Computed values

crystal	symmetry	functional	remark	formation energy [eV per atom]
NiZr2Sb	Amm2	MACE-MPA-0 (machine-learned potential)	-	-0.6
Ga4NAs3	Cm	PET-OMAD-S (machine-learned potential)	-	-0.2
Zr2N2Se	P-3m1	DFT-PBEsol	-	-1.7
Cs2N3I	P4/mbm	r2SCAN+D3(BJ)	-	-0.8
Zn3PtBa	I4mm	DFT (LDA)	-	-0.4
AgInGeSe4	I-4	DFT (r2SCAN)	-	-0.5
CuAgYMg	F-43m	hybrid DFT (HSE06)	doubtful: it includes the strain energy of another functional's geometry	-0.2
ordered Sc0.875In0.125N	P4/mmm	DFT-PBEsol	-	-1.8
GaLaSiN	P4/nmm	DFT (r2SCAN)	-	-0.8
RbYS2	R3m	PET-OMat-S (machine-learned potential)	-	-1.9
ordered Sc0.25Ga0.25Al0.5N	Pmm2	r2SCAN+SOC	-	-1.4
Sn2HgBeAs4	I-42m	DFT-PBEsol	-	-0.1
Hf4ZnInN2	P-6m2	DFT-PBEsol	-	-1.1
SnAgTi6	P-6m2	DFT (r2SCAN)	-	-0.1
zinc germanium nitride	P6_3/mmc	DFT (r2SCAN)	-	0.7
silver aluminum selenide	P-4m2	SG4	-	-0.5